{"compound": "CaGa4O7", "space_group": "C2/c", "method": "DFT-r2SCAN", "formation energy [eV per atom]": -2.31}
{"compound": "scheelite-type strontium chromate", "method": "DFT-r2SCAN", "formation energy [eV per atom]": -2.55, "experimental value": "SrCrO4 (monoclinic, P21/c): formation enthalpy = -1435 kJ/mol"}